Computed values

According to r²SCAN+rVV10, SiMe2(NMe2)2 adsorbed on bare monoclinic HfO2(001) (coverage 0.95 per nm², intact) (remark: not checked against measurements; the surface is metastable, as it has a lower form; a bond of the surface opens) has an adsorption energy (negative if bound) of -2.08 eV.